Simulation summary

Formula & System & Theory & Result \\
\hline
pair of neutral Na and Ba atoms in vacuum & lowest state found, positive when the dipole vector (− to +) points toward Ba & scalar-relativistic r²SCAN & μ(R = 3 Å) 1.11 D; μ(R = 3.25 Å) 0.86 D; μ(R = 3.5 Å) 0.82 D \\
gaseous Pt(dmap)2 & dmap: 1-dimethylamino-2-propoxo & PBE0-D3(BJ) & dipole moment μ 0.53 D; highest occupied molecular orbital (HOMO) energy -4.74 eV; calculated E_LUMO − E_HOMO 4.51 eV; zero-point vibrational correction 912.3 kJ mol⁻¹; entropy at 298 K and standard pressure 550 J/(mol K); strongest IR band position (harmonic) 3028 cm⁻¹ \\
gaseous GaCl3(thf) & name: trichloro(tetrahydrofuran)gallium & ωB97M-V without VV10//ωB97X-D3(BJ) & permanent dipole moment 6.75 D \\
gaseous GaH2(NEtMe) & - & PBE0-D3(BJ) & dipole moment μ 0.78 D; highest occupied molecular orbital (HOMO) energy -6.33 eV; calculated E_LUMO − E_HOMO 5.43 eV; zero-point vibrational correction 326.2 kJ mol⁻¹; entropy at 298 K and standard pressure 364 J/(mol K); strongest IR band position (harmonic) 2008 cm⁻¹ \\